Computed values

PET-OMat-S+D3(BJ) (machine-learned potential) gives P2TeSeS in C2/m (remark: without LO-TO splitting) a highest Γ-point phonon frequency of 420 cm^-1.
DFT-PBEsol gives a sheet of InSiTe3 (+3% biaxial strain in its plane) (remark: doubtful: two programs disagree under PBEsol) an electron effective mass m* of 0.12 mₑ.
DFT-HSE06 predicts that MgSnP2O8 in C2/m ((010)-plane biaxial strain: +1%) has a calculated E_gap of 4.90 eV.
HSE06+D3 predicts that HgInTeI in P3m1 ((0001)-plane biaxial strain: -0.8%) has a calculated E_gap of 1.56 eV.
r2SCAN+rVV10 predicts that SiMnSe4 in C2/m (-0.5% biaxial strain in the (100) plane) has a volume of 21.4 Å³ per atom.
DFT-r2SCAN predicts that Ta4FeP in P4/mcc ((001)-plane biaxial strain: -1.2%) has a DOS within ~0.4 eV of E_F of 0.730 states/eV per atom, a strain energy of 6.399 meV/atom and a mean in-plane stress σ_∥ (positive = tensile) of -5.513 GPa.
DFT-PBEsol gives FeCo4Ga3 in R-3m ((0001)-plane biaxial strain: -2%) a cell length a of 3.913 angstrom, a cell parameter along the c axis of 19.97 angstrom, a density of 9.419 g/cc, an average nearest-neighbor distance of 2.404 angstrom, a minimum first-shell coordination distance d_min of Fe of 2.400 angstrom and a distance from iron to the furthest atom in its first coordination sphere of 2.486 angstrom.
PET-OMat-S (machine-learned potential) gives Ba2Nb3O8 in C2/m a volume of 16.2 Å³ per atom.
SevenNet-l3i5 (machine-learned potential) predicts that Fe2Co4AlZn in P4/nmm has a volume of 11.8 Å³ per atom.
rev-vdW-DF2 gives Cu2In2O2SSe in P4mm an E_form of -0.74 eV atom⁻¹.
SCAN0 predicts that LaScRh2Te2 in P-4m2 has a calculated E_gap of 1.55 eV.
SevenNet-0 (machine-learned potential) gives Sc2NbSbO8 in Cmmm a volume of 12.3 Å³ per atom.
DFT-r2SCAN predicts that ordered HfZr0.25Ti0.75O in Cm ((010)-plane biaxial strain: -0.8%) has a DOS within ~0.4 eV of E_F of 0.302 states/eV per atom, a strain energy of 2.406 meV/atom and a mean in-plane stress σ_∥ (positive = tensile) of -3.228 GPa.
PET-OMat-S (machine-learned potential) predicts that Fe10Ga5Si in Immm (remark: doubtful: it relaxed to a cell whose proportions differ from the given one's by over 8%) has a volume of 12.2 Å³ per atom.
DFT-r2SCAN predicts that ordered CdW0.5Mo0.5N2 in P-6m2 has a volume of 11.4 Å³ per atom.
DFT-r2SCAN predicts that Sr2ZrTaO6 in Fm-3m (in the unit cell of Ba2ZrTaO6) has a VRH Poisson's ratio of 0.278, a v_L (polycrystal) of 6.323 km s⁻¹, a polycrystalline shear wave velocity of 3.504 km s⁻¹ and a Debye temperature derived from elastic moduli of 478.9 K.
PET-OMat-S (machine-learned potential) predicts that FeAuSb4 in P2/m ((001)-plane biaxial strain: +1.5%) has a volume of 24.2 Å³ per atom.
BEEF-vdW predicts that Ag4NpO5 in I4/m has a second-order elastic constant C33 of 184.0 GPa, a second-order elastic constant C44 of 24.53 GPa, a VRH Poisson's ratio of 0.361, a v_L (polycrystal) of 3.443 km s⁻¹, a polycrystalline shear wave velocity of 1.604 km s⁻¹ and a Debye temperature derived from elastic moduli of 215.7 K.
LDA+SOC predicts that ZnRhTe in F-43m ((110)-plane biaxial strain: +2.4%) (remark: doubtful: the differences between the cells may be largely numerical noise or rounding) has a DOS within ~0.2 eV of E_F of 0.477 states/eV per atom.
HSE12 gives CrSeBr in C2/m (uud state) a maximum local spin moment of 3.068 μB and an energy relative to the ferromagnetically initialized state of 72.96 meV per Cr atom.
TPSS gives Cr4CoRh in F-43m a DOS within ~0.2 eV of E_F of 0.818 states/eV per atom.
DFT-PBEsol predicts that Nb3IrPdIn3 in P-6 has a DOS within ~0.2 eV of E_F of 0.683 states/eV per atom.
DFT (LDA) gives ZnAl2SiN4 in I-42m an E_form of -1.39 eV atom⁻¹.
DFT-PBEsol predicts that Pb2LiCuS2F2 in P-4m2 has an electron effective mass m* of 0.44 mₑ.